Simulation summary

| compound | system | functional | remark | shortest O-Al bond distance [Å] | maximum O–Al bond length [Å] | accepted H-bond length (H···acceptor, O donor) [Å] |
|---|---|---|---|---|---|---|
| a-Al₂O₃ functionalized with OH at 7.2 groups/nm² | surface O atom (bonded to 3 Al; accepting an H bond from O; 3.0 Å below the adsorbate-free surface's top heavy atom) beside intact adsorbed BF3, 0.90 nm⁻² coverage | r2SCAN+rVV10 | one small patch, and a learned potential made the glass; the surface is metastable, as it has a lower form; a bond of the surface opens | 1.77 | 1.91 | 1.67 |